PdAs2 (palladium diarsenide) [C2/c], (201)-oriented surface; r2SCAN; surface energy 1.0 J/m2
MgHgCd2S4 [I-42m], (001)-oriented surface; r2SCAN+rVV10; surface energy 0.8 J/m2